Crystal  Symmetry  System  Method  Remark  Result
In6P5Sb  #1  silicon atom occupying a phosphorus lattice site (site 4 of 5), site fraction 1/15  revPBE  doubtful: it includes the strain energy of another functional's geometry  ΔE_sub 1.48 eV
K2Se (potassium selenide)  #139  bismuth atom occupying a selenium lattice site, +1.5% biaxial strain in the (001) plane, 1/8 doping  DFT (PBEsol)  -  ΔE_sub 3.13 eV
CuPt-type Ga2AsSb  -  -  PBE+D3(BJ)  doubtful  DOS within ~0.2 eV of EF 0.023 states/eV per atom
antifluorite sodium oxide  -  -  PBE0@PBE  -  calculated E_gap 4.18 eV
MnTi2SnO6  R3  -  DFT (PBEsol)  -  calculated widest gap in the density of states around EF 1.198 eV; calculated electronic gap between occupied and empty levels 1.198 eV
C3Si5  R3m  -  MEAM (force field)  doubtful: it relaxed to a cell whose proportions differ from the given one's by over 8%  mean atomic volume 12.6 Å3/atom
Hf3TiS4Se4  #156  -  PBEsol0  -  calculated widest gap in the density of states around EF 1.438 eV; calculated electronic gap between occupied and empty levels 1.438 eV
HfSnS4  #156  chlorine atom occupying a sulfur lattice site (site 3 of 4), site fraction 1/16  r2SCAN+D3(BJ)  -  ΔE_sub 0.06 eV
scheelite strontium tungstate  #88  nitrogen atom occupying an oxygen lattice site, site fraction 1/16  r2SCAN meta-GGA  -  lattice parameter a 5.444 Å; c-axis lattice parameter 11.98 Å; mean nearest-neighbor distance dNN of the dopant site 1.854 Å; relative change in mean atomic volume 0.813 %
NbRu3  #123  copper atom occupying a ruthenium lattice site (site 2 of 2), biaxial ε∥ = -1.6% on (001), 4.17% Cu  DFT (PBEsol)  -  DOS within ~0.4 eV of EF 1.013 states/eV per atom
Pb3Si2C3  #156  two-dimensional (2D) nanosheet, 2-layer  rev-vdW-DF2  -  DOS within ~0.2 eV of EF 0.201 states/eV per atom
InAl2P2As (100)  #44  6.0 Å slab  DFT (PBE)  -  valence band maximum below the vacuum level 5.48 eV
HfSn2Se6  #12  neutral selenium-site vacancy (next to 1 Hf and 2 Sn), 27-atom supercell  PBE+D3(BJ)  -  calculated widest gap in the density of states around EF 0.245 eV; calculated electronic gap between occupied and empty levels 0.000 eV
Ge2SiN4  #9  -  DFT (PBE)  -  calculated widest gap in the density of states around EF 2.540 eV; calculated electronic gap between occupied and empty levels 2.540 eV
Hf5S9Se  P3m1  neutral Se-on-S antisite (site 9 of 9), 45-atom cell, from the pure elements  MACE-MPA-0+D3(BJ) (machine-learned potential)  -  defect formation energy 0.45 eV
HfZrO4  Pc  -  r2SCAN meta-GGA  -  mean atomic volume 11.2 Å3/atom